r2SCAN+rVV10 run on C₆H₄B₂O₄ (Pbca, no. 61) finished: C 2p PDOS per atom integrated over occupied states = 2.6, occupied C 2p band centre relative to the VBM = -5.44 eV, H 1s PDOS per atom integrated over occupied states = 0.8, occupied H 1s band centre relative to the VBM = -5.37 eV, B 2p PDOS per atom integrated over occupied states = 1.4, occupied B 2p band centre relative to the VBM = -5.29 eV
r2SCAN run on Au4Be3 (I4/mmm) finished: interband contribution to ε_2 at 0.5 eV = 46, interband contribution to ε_2 at 0.75 eV = 36, interband contribution to ε_2 at 1 eV = 24, interband contribution to ε_2 at 1.25 eV = 20, interband contribution to ε_2 at 1.5 eV = 20, interband contribution to ε_2 at 2 eV = 20
r2SCAN run on Zn₂Ga₆Al₃ (R3̄m, no. 166) finished: nearest-neighbour bond length d(Zn–Ga) = 2.69 Å, nearest-neighbour bond length d(Ga–Al) = 2.75 Å
r2SCAN run on LaMg₃Pd₂ (P6/mmm, no. 191) finished: R(450 nm) = 44 %, R(550 nm) = 56 %, R(633 nm) = 67 %, R(650 nm) = 69 %
r2SCAN run on Y₅In₆ (Immm, no. 71) finished: Y 4d PDOS at E_F (states/eV/Y atom) = 1.01, In 5s PDOS at E_F (states/eV/In atom) = 0.035, In 5p PDOS at E_F (states/eV/In atom) = 0.24
r2SCAN+rVV10 run on RbMnUTe₅ (Pmma, no. 51) finished: magnetic moment = 0.0 Bohr magnetons per atom
r2SCAN+rVV10 shifted to the HSE06 gap run on Cs₂TbDyS₄ (P3̄m1, no. 164) (remark: 4f levels left out) finished: photon energy at which the direct absorption coefficient reaches 1 μm⁻¹ = 3.71 eV, theoretical absorption onset energy minus bandgap = 0.65 eV, photon energy at which the direct absorption coefficient reaches 10 μm⁻¹ = 3.86 eV, direct-transition absorption coefficient α(589 nm) = 0.00 per μm, ideal PCE at 0.5 μm absorber thickness (direct transitions only) = 0.4 %
r2SCAN run on CaLuGaO₄ (Pnma, no. 62) finished: nearest-neighbour bond length d(Ga–O) = 1.80 Å, nearest-neighbour bond length d(Lu–O) = 2.18 Å, nearest-neighbour bond length d(Ca–O) = 2.28 Å
r2SCAN run on V₃Cr₈Al (P3m1, no. 156) finished: average QTAIM charge of V = 0.84 e, average QTAIM charge of Cr = -0.45 e, average QTAIM charge of Al = 1.12 e
r2SCAN run on NaTaO₃ (Cmcm, no. 63) finished: hole effective mass along [010] = 1.3 m0, hole effective mass along the c axis = 1.3 m0
r2SCAN run on Ti5MoBi2 (I4/mmm) finished: N(E_F) with SOC = 0.94 per eV per atom
r2SCAN run on Sc3HfSi8 (Pmm2) finished: interband contribution to ε_2 at 0.5 eV = 51, interband contribution to ε_2 at 0.75 eV = 34, interband contribution to ε_2 at 1 eV = 26, interband contribution to ε_2 at 1.25 eV = 24, interband contribution to ε_2 at 1.5 eV = 23, interband contribution to ε_2 at 2 eV = 23
r2SCAN run on Mn2Bi3 (R-3c) finished: logarithmic volume derivative of the magnetic moment = 0.59, bulk modulus −V(∂P/∂V) = 48.4 GPa
r2SCAN+rVV10 run on C₁₁H₁₁F₃O₄ (C2, no. 5) finished: electron effective mass m* = 3.70 m0
r2SCAN run on AgZn (Cm, no. 8) finished: L* = 88, a* coordinate in CIELAB color space = 1, color parameter b* = 2, C*_ab = 2
r2SCAN run on ScPtIn₅ (P4/mmm, no. 123) finished: spectral extent of optical hyperbolicity = 0.00 eV, interband ε_2 averaged over 800–2500 nm = 32